Computed values

CaAgSe2O6 (C2/c, no. 15) by r2SCAN → elastic constant C44 4.1 GPa, elastic constant C55 13.0 GPa, elastic constant C66 2.6 GPa, elastic constant C15 0.7 GPa, elastic constant C25 -5.0 GPa, elastic constant C35 -5.6 GPa
RuCoMnGe (F-43m, no. 216) by r2SCAN → elastic constant C11 275 GPa, elastic constant C12 157 GPa, elastic constant C44 124 GPa